Calculated properties

Within r²SCAN, Y4Pd3Zn (Pmm2, #25) is found to have a states at the Fermi level of 0.59 per eV per atom.

K3Cu2HP4O14 (P-1, #2) was studied in HSE06, where its sizes of the largest moments within atomic spheres (Cu) equals 0.79 μB.

Within r²SCAN, CoRhGe2 (Pmc21) is found to have a log moment slope with log volume of 2.43 and a hydrostatic bulk modulus of 154 GPa.

Ca6Au5Bi (Cmmm) was studied in r²SCAN, where its interband ε2 (0.5 eV) equals 53, its interband ε2 (0.75 eV) equals 34, its interband ε2 (1 eV) equals 22, its interband ε2 (1.25 eV) equals 27, its interband ε2 (1.5 eV) equals 24 and its interband ε2 (2 eV) equals 11.

Ni3AlSi (C2/m, #12) was studied in r²SCAN, where its bulk modulus equals 201 GPa.

Within r²SCAN, CaPd2As2 (I4/mmm, #139) is found to have a field gradient Vzz (Ca) of -0.55 ×10²¹ V/m², a field gradient's asymmetry (Ca) of 0.00, a quadrupole coupling size (Ca) of 0.544 MHz, a highest NQR line (Ca) of 0.116 MHz, a field gradient Vzz (As) of 12.0 ×10²¹ V/m² and a field gradient's asymmetry (As) of 0.00.

Within r²SCAN, LaIr3P (I4mm) is found to have an energy of formation of -0.84 eV per atom.

Sr2Co4GaSi3 (P4mm, #99) was studied in r²SCAN, where its unscreened plasma energy of free electrons equals 3.20 eV, its least unscreened plasma energy over polarisations equals 3.09 eV, its lowest plasmon equals 14.67 eV, its sunlight absorbed by an opaque piece equals 50 %, its daylight through a 10 nm film equals 36 % and its width of hyperbolic range equals 0.00 eV.